First-principles data

We ran GLLB-SC on beta-Zn2V2O7 in C2/m (-4.5% biaxial strain in the (001) plane) and found that its harmonic mean of the directional hole effective masses is 2.977 m0. We ran PBEsol on Hf2MoWO10 in Pm (+0.5% biaxial strain in the (001) plane) (remark: doubtful) and found that its harmonic mean of the directional hole effective masses is 2.552 m0.